Formula  Functional  Remark  Result
Si3Ge (112) [diamond structure (110)]/YF3 (010) stack  r2SCAN+rVV10 with HSE06 band edges  -  valence offset (film less substrate) 6.41 eV; conduction offset (film less substrate) -3.08 eV
YZn (110)/SrCO3 (101) interface  r2SCAN+rVV10  this method failed a lab check: work of separation  work of separation 0.797 J/m²
V (110) in contact with Sr-terminated SrHfO3 (101)  r2SCAN+rVV10 with HSE06 band edges  -  electron barrier 1.38 eV
LaRu2 (110)/trigonal Si3N4 (10-10) stack  r2SCAN+rVV10 with HSE06 band edges  this method failed a lab check: a barrier's change between two metals on one substrate  electron barrier 3.80 eV; hole barrier 2.34 eV
rhombohedral InSe (0001)/CdSiAs2 (110) interface  r2SCAN+rVV10  -  work of separation 0.212 J/m²; shortest distance across 3.45 Å; interface dipole -0.0127 eV
GaSe/WSe2 van der Waals heterostructure  r2SCAN+rVV10 with HSE06 band edges  this method failed a lab check: barrier for holes  hole barrier from the lower sheet into the upper 1.10 eV
Os (0001) in contact with ZrN (001)  r2SCAN+rVV10  -  work of separation 3.38 J/m²; work of adhesion (at most twice the metal's surface energy) 3.38 J/m²; contact angle 94.2 degrees; spacing 2.51 Å
GaSb0.1875As0.8125/Al0.25Ga0.75As0.8125Sb0.1875 heterojunction, coherently strained to (001)-oriented GaAs  HSE06+SOC  -  electron barrier from the first layer into the second 0.233 eV; hole barrier from the first layer into the second 0.146 eV; calculated first layer's gap 0.989 eV; calculated second layer's gap 1.37 eV